Within r2SCAN ΔSCF on r2SCAN+rVV10 geometries, a Cl atom (bonded to H, and to Si of the surface) of intact adsorbed HCl on bare β-Si3N4(10-10) (coverage 0.76 per nm²) (remark: not checked against measurements; at best metastable, as a reacted form is lower; less sure, as electrons probably drifted into a level that the hole pulls down) is found to have a core-level Cl 2p3/2 binding-energy shift (relative to Cl bonded to H in gaseous HCl) of 0.76 eV and a final-state (screening) part of the Cl 2p3/2 shift (relative to Cl bonded to H in gaseous HCl) of -2.13 eV.
Within r2SCAN+rVV10, the reaction O-Sn(tBu)(NMe2)2* + NH3 → O-Sn(tBu)(NH2)(NMe2)* + HNMe2 (co-reactant's ligand exchange; following O-H* + Sn(tBu)(NMe2)3 → O-Sn(tBu)(NMe2)2* + HNMe2; the grafted Sn is bonded to one O of the surface) on α-cristobalite SiO2(101) slab with 4.9 single Si–OH groups per square nanometer of surface (cell area 1.63 nm²) (remark: charges from the smooth valence density) is found to have a Bader charge of the reacting O atom at the transition state of -1.52 e and a Bader charge of the reacting Sn atom at the transition state of 1.98 e.
Within r2SCAN+rVV10, the reaction PH3(g) → PH2* + H* (dissociative adsorption; PH2 goes to the In atom and H to the Sb atom) at two bonded surface atoms (bare In and bare Sb) on clean InSb (110) facet (1.80 nm² supercell) is found to have a length of the new P-In bond in the product of 2.54 Å and a length of the new H-Sb bond in the product of 1.71 Å.
Within a collision-limit estimate on PBE0-D3(BJ), the gas-phase reaction GaMe2(SiCl3) → GaMe2 + SiCl3 (remark: not checked against measurements) is found to have a log10 of an upper bound on the high-pressure rate constant in s⁻¹ (200 °C) of -13.6, a log10 of an upper bound on the high-pressure rate constant in s⁻¹ (300 °C) of -7.9 and a log10 of an upper bound on the high-pressure rate constant in s⁻¹ (400 °C) of -4.0.
The Mo solute atom at the (111) surface of cubic Ir (iridium) in Fm-3m (vicinal (332) face without reconstruction, 12.5 Å terraces separated by close-packed B ledges (triangular microfacets), one Mo solute per 8.1 Å of ledge, incorporated in place of an edge Ir atom) was studied in GGA-PBEsol (remark: converged only to about 0.04 eV), where its change in the work function from the clean surface's equals 0.03 eV.
S_1 on Au(111) was studied in r2SCAN+rVV10, where its distance to the nearest Au atom (at its lowest site) equals 2.38 Å, its height above the clean surface's outermost atom (at its lowest site) equals 1.53 Å, its Bader charge (at its lowest site) equals -0.31 e, its magnitude of its Hirshfeld spin moment (at its lowest site) equals 0.00 μB and its energy in the hcp hollow less that in the fcc hollow equals 0.258 eV.
Within LAK on r2SCAN geometries, Ge-substituted AlAs (F-43m, As-site dopant fraction 6.25%, dopant concentration 1.4×10²¹ cm⁻³) (periodic dopants in the neutral charge state, lattice vectors of the r2SCAN-relaxed undoped host, spin-orbit effects omitted) (remark: the same calculation in HSE06 missed its lab check) is found to have an optical effective mass (undoped host with as many holes in rigid bands) of 0.593 m_e and a unscreened plasma energy (undoped host with as many holes in rigid bands) of 1.78 eV.
Ga-site Sb in GaN (gallium(III) nitride) (charge state +1, 1 unpaired electron) was studied in GGA-PBEsol, where its on-site force constant of Sb (softest direction) equals 20.8 eV/Å², its on-site force constant of Sb (intermediate direction) equals 21.5 eV/Å² and its on-site force constant of Sb (stiffest direction) equals 21.5 eV/Å².